Simulation summary

Crystal, Space group, Case, Method, Remark, Highest zone-center phonon [cm-1]
Te2O3F2, P-1, -, r2SCAN+D3(BJ), without LO-TO splitting, 736
AgInTe2O8, C2/m, +1.5% (001) biaxial strain, HSE06, without LO-TO splitting, 871
tin sesquioxide, P21/c, -, r2SCAN, without LO-TO splitting, 648
Fe3InSn2, P6/mmm, -, MACE-MPA-0 (machine-learned potential), not the ground state; without LO-TO splitting, 178